First-principles data

When a sheet of FeNi3I4Br4 is calculated with DFT-LDA (remark: doubtful: it includes the strain energy of another functional's geometry), the energy of mixing from NiIBr and FeIBr as such sheets is 4.199 meV/atom.